Task: estimate the DFT-PBEsol result for ordered Mg0.25Zn0.75O (space group Amm2, no. 38) (-1.2% (010) biaxial strain).
Answer: hole effective mass (harmonic mean over directions) 0.614 m_0, strain energy per atom 2.436 meV per atom and ⟨σ∥⟩ (tension positive) -2.511 GPa

Task: estimate the PET-OMat-S (machine-learned potential) result for MnCo4Ni3 (space group P-4m2, no. 115) (+3% biaxial strain in (100), no Poisson relaxation).
Answer: strain energy per atom 22.26 meV per atom and ⟨σ∥⟩ (tension positive) 10.10 GPa